First-principles data

- GeTe (R3m, #160), polar rhombohedral phase, uniaxial tensile stress along [101̄1̄], lateral stresses relaxed: r2SCAN shortest interatomic distance d(Ge–Te) at the highest stress for pairs that were neighbours before straining 2.79 Å, d_max(Ge–Te) at peak stress over pairs that are neighbors at zero strain 3.66 Å